First-principles data

compound & space group & method & result \\
\hline
In3NiY2 & #25 & DFT (r2SCAN) & Im ε_inter at ħω = 3 eV 13; Im ε_inter at ħω = 5 eV 7.7 \\
Hg3K6ORb2 & #12 & DFT (r2SCAN) & enthalpy of formation -0.4 eV/atom \\
Cu2Ni9Zn & #123 & DFT (r2SCAN) & Zn quadrupolar coupling constant CQ (absolute value) 0.343 MHz; highest Zn NQR frequency 0.103 MHz \\
Cu3O4 & Ibam & DFT (r2SCAN) & magnetic moment per atom 0.0 μ_B/atom \\
AlGa4LiTe8 & #111 & r2SCAN+rVV10 & gallium 4s occupation number per atom 1.2; occupied Ga 4s band centre relative to the VBM -7.15 eV; gallium 4p occupation number per atom 1.9; aluminum 3p occupation number per atom 1.8; tellurium 5s occupation number per atom 1.7; occupied Te 5s band centre relative to the VBM -11.09 eV \\
Li2BaZrS4 & I-42m & r2SCAN + spin-orbit coupling & SOC-induced valence-band spin splitting 0.00 meV; valence-band spin-splitting constant 0.06 eV Å; SOC-induced conduction-band spin splitting 31 meV \\
Tl3PuF7 & Cm & r2SCAN+U & energy above the convex hull 9 meV/atom; density 7.41 g/cm3 \\
In4Sn4Bi & I4/mmm & DFT (r2SCAN) & Bader partial charge averaged over In sites 0.10 e; Bader partial charge averaged over Sn sites -0.07 e; Bader partial charge averaged over Bi sites -0.15 e \\
CaCl9Cs3Ge2 & #164 & r2SCAN+rVV10 & EFG Vzz (Ca) -0.029 ×10²¹ V/m²; Ca-site field-gradient asymmetry parameter 0.00; Ca quadrupolar coupling constant CQ (absolute value) 0.028 MHz; highest Ca NQR frequency 0.006 MHz; EFG Vzz (Ge) 0.111 ×10²¹ V/m²; Ge-site field-gradient asymmetry parameter 0.00 \\
AgAlSiTe4 & #82 & r2SCAN+rVV10 & electron effective mass 0.48 mₑ \\
Ag2Au3In & #65 & DFT (r2SCAN) & Drude plasma energy ħΩ_p 7.63 eV; RMS Fermi velocity 11.8 ×10⁵ m/s; ρ·λ 10.3 ×10⁻¹⁶ Ω m²; ħω_p,min 7.52 eV; highest plasma frequency ωp in any direction 7.79 eV; resistivity scaling figure of merit ρλ for the best axis 9.84 ×10⁻¹⁶ Ω m² \\
KRb2Se4Ta & #121 & r2SCAN+rVV10 & occupied Se 4p band centre relative to the VBM -1.34 eV \\
AgAu2In3Y3 & #189 & DFT (r2SCAN) & yttrium 4d occupation number per atom 2.1; DOS-weighted average of E − EF over occupied Y 4d states -2.47 eV; silver 4d occupation number per atom 9.7; DOS-weighted average of E − EF over occupied Ag 4d states -5.67 eV; gold 5d occupation number per atom 9.5; DOS-weighted average of E − EF over occupied Au 5d states -5.21 eV \\
CuHfNiZn & #216 & DFT (r2SCAN) & Fermi-level DOS projected onto Hf 5d orbitals (per eV per Hf atom) 1.19; Fermi-level DOS projected onto Ni 3d orbitals (per eV per Ni atom) 0.63; Fermi-level DOS projected onto Cu 3d orbitals (per eV per Cu atom) 0.18; Fermi-level DOS projected onto Zn 3d orbitals (per eV per Zn atom) 0.014 \\
AsSi & #166 & r2SCAN+rVV10 & closest Si–Si contact distance 2.32 angstrom; minimum silicon–arsenic bond distance d_min 2.38 angstrom \\
Ba3Pd3Zn2 & #63 & DFT (r2SCAN) & enthalpy of formation -0.5 eV/atom \\